Simulation summary

[HISS] interstitial H near the nitrided SiO2/4H-SiC(11-20) interface, distance to interface 2 = 4.9 Å, in a-SiO2, CN(O) = 1 at q = +1, CN(Si) = 1 at q = -1 (remark: one site in one model; its depth differs with its charge; the same calculation in HSE06 missed its lab check): thermodynamic charge-state transition energy (+1/-1) measured from the valence band top of 4H-SiC = 2.49 eV